First-principles data

formula, space group, theory, result
Fe2Al2Si3, I4/mmm, DFT-r2SCAN, formation energy per atom -0.06 eV atom⁻¹
Nb2Mn, No. 136, DFT-r2SCAN, incompressibility 150 GPa